Simulation summary

Calculations on NaFe2O2N in P21, no. 4 with DFT-HSE06 yield a net magnetic moment μ of 0.00 μ_B/atom. With DFT-r2SCAN, we obtain for SrPt2As2 in I4/mmm, no. 139 a net magnetic moment μ of 0.00 μ_B/atom. Calculations on AgCu3S5 in P-6m2, no. 187 with r²SCAN+rVV10 yield a net magnetic moment μ of 0.00 μ_B/atom. Calculations on FeOsO4 in P21212, no. 18 with r²SCAN+U yield a net magnetic moment μ of 0.00 μ_B/atom. Calculations on ordered RbMg0.5Zn0.5P in Pmmn, no. 59 with DFT-PBE yield a net magnetic moment μ of 0.00 μ_B/atom. With DFT (LDA), we obtain for Ti3Al in Fm-3m a net magnetic moment μ of 0.25 μ_B/atom. With DFT-r2SCAN, we obtain for Li in Im-3m a net magnetic moment μ of 0.00 μ_B/atom. With r²SCAN+rVV10, we obtain for Ca3Y4Te5Br8 in C2/m, no. 12 a net magnetic moment μ of 0.00 μ_B/atom. Calculations on KMgSb in P4/nmm, no. 129 with DFT-PBE yield a net magnetic moment μ of 0.00 μ_B/atom. Calculations on InHf2SbO8 in P2, no. 3 with r²SCANh yield a net magnetic moment μ of 0.00 μ_B/atom. With DFT-r2SCAN, we obtain for pyrochlore Cd2Ir2O7 (remark: the magnetic order is undecided) a net magnetic moment μ of 0.08 μ_B/atom. With DFT-r2SCAN, we obtain for Ru2TlGe2 in I4/mmm a net magnetic moment μ of 0.00 μ_B/atom.